Within PBE0, Pb2Mg2SSe3 [P3m1, #156] (same cell size and shape as Mg2Hg2SSe3) is found to have a calculated minimum vertical band gap of 2.374 eV.